First-principles data

(In, Gd) co-doped layered hexagonal AlN with 12.5% In and 12.5% Gd on the cation sites, layers held flat, stress-free, one quasi-random Al36In6Gd6N48 cell by LDA (remark: the same calculation in HSE06 missed its lab check; 4f levels left out) -> computed electronic band gap (counting any defect levels) 2.03 eV
trigonal yttrium oxyfluoride, Pdᵢ, with the pure elements as reservoirs by r2SCAN with HSE06 band edges (remark: a lower state may be missing; not checked against measurements) -> energy of defect formation with the Fermi level at the gap centre 4.56 eV, most stable charge state with the Fermi level at midgap 0.00 e
a-Ga-Zn-O (cation ratio Ga:Zn = 1:1), O atom (bonded to 1 Ga and 2 Zn; 3.20 Å from the defect) at an O vacancy (charge +2; the missing O was bonded to 1 Ga and 3 Zn; nearest metals Ga at 2.1 Å, Zn at 2.7 Å, Zn at 2.8 Å, Zn at 2.9 Å and Ga at 3.2 Å) by LAK on r2SCAN geometries (remark: such values missed their lab check; a learned potential made the glass; includes a lasting rearrangement of the glass) -> C_Q (e²qQ/h) of ¹⁷O 5.28 MHz
N on O's site near the interface of Al2O3 on GaN(0001), 4.7 Å into the amorphous Al2O3 from interface 1, the Ga face, (0001), of GaN against Al2O3, at a site bonded to 3 Al, Fermi level at the VBM of GaN, against N2 molecules and O2 molecules by HISS (remark: one site in one model; not checked against measurements) -> formation energy of the defect with charge q = +1 5.11 eV, formation energy of the defect with charge q = 0 5.39 eV, formation energy of the defect with charge q = -1 6.96 eV
a-In-Ga-O (cation ratio In:Ga = 1:2), O atom (bonded to 1 In and 3 Ga; 2.41 Å from the defect) at interstitial H (charge -1; as H on metal; nearest metals Ga at 1.7 Å, In at 1.9 Å, Ga at 3.1 Å, Ga at 3.2 Å and In at 3.2 Å) by LAK on r2SCAN geometries (remark: such values missed their lab check; a learned potential made the glass; usually not the lowest form at this charge; includes a lasting rearrangement of the glass; the sign means little, as η is near 1) -> C_Q (e²qQ/h) of ¹⁷O 3.19 MHz
a-Ga-Zn-O (cation ratio Ga:Zn = 5:1), Ga atom (bonded to 4 O; 3.98 Å from the defect) at an O vacancy (charge 0; the missing O was bonded to 3 Ga; nearest metals Ga at 1.2 Å, Ga at 1.7 Å, Ga at 2.6 Å, Ga at 3.1 Å and Ga at 3.1 Å) by LAK on r2SCAN geometries (remark: such values missed their lab check; a learned potential made the glass; includes a lasting rearrangement of the glass) -> nuclear quadrupole coupling constant C_Q of ⁷¹Ga 8.4 MHz
Ge-doped Pbcn Hf₀.₇₅Zr₀.₂₅O₂ (6.25 cat.% Ge), stress-free, one quasi-random Hf23Zr7Ge2O64 cell by PBEsol (remark: not checked against measurements) -> energy difference from the polar Pca2_1 phase, E − E(Pca2_1) 36.5 meV per formula unit
hydrogen interstitial (H_i) in the vicinity of the monolayer MoS₂/a-Al₂O₃ interface, 0.4 Å into the monolayer MoS2 from interface 2, bonded to 1 S at charge +1, bonded to 1 S at charge -1 by HISS (remark: one site in one model; the same calculation in HSE06 missed its lab check) -> effective correlation energy U_eff at charge state 0 0.35 eV
a-In-Zn-O (cation ratio In:Zn = 1:5), Zn atom (with a share of the trapped electrons; neighbours O at 2.00, 2.08 and 2.18 Å; nearest metal Zn at 2.53 Å; 1.83 Å from the defect) at an O vacancy holding one H (charge -1; as H on metal; the missing O was bonded to 4 Zn; nearest metals Zn at 1.7 Å, Zn at 1.8 Å, Zn at 1.9 Å, Zn at 2.1 Å and Zn at 3.2 Å) by LAK ΔSCF on r2SCAN geometries (remark: not checked against measurements; a learned potential made the glass; it may ionize in a larger cell; metals trap two of the electrons, and in HSE06 such forms are almost never as stable as charge +1; without the cell's charged background, about 0.2 eV higher per unit of positive charge) -> Zn 2p core-level shift (CLS) from the mean Zn binding energy in the pristine film -0.38 eV
α-cristobalite SiO2(101) with 4.9 single silanols per nm², surface O atom (bonded to Si, and to Zn of the adsorbate; 0.4 Å below the adsorbate-free surface's top heavy atom) beside the adsorbed product of the step O-ZnCl* + H → O-Zn* + HCl (earlier: ZnCl2 binds at O-H and loses Cl as HCl), coverage 0.61 per nm² by r2SCAN on r2SCAN+rVV10 geometries (remark: the product may have lower forms) -> O Bader charge (ground state) -1.47 e, final-state Bader charge of O, including the core-hole charge -0.85 e
neutral complex [As(C₂H₄NO₂)₂(OH)] in water, seesaw, singlet, ligand bound by 2 amine N and 1 carboxyl O; ligand, in any protonation state: glycinate by B3LYP-D4/C-PCM with no outer waters -> length of the bond between As and the carboxyl O of the ligand 1.910 angstrom, shortest As–N bond length to the ligand's amine N donors 2.208 angstrom, longest As–N_amine bond length 2.233 angstrom, length of the As–O(H) bond 1.771 angstrom
amorphous Al₂O₃ with 7.2 F per nm², with adsorbed Cl₂, coverage 0.90 per nm², intact by rev-vdW-DF2//r2SCAN+rVV10 (remark: not checked against measurements; one small patch, and a learned potential made the glass; the surface is metastable, as it has a lower form) -> electronic adsorption energy ΔE_ads, exothermic negative -0.45 eV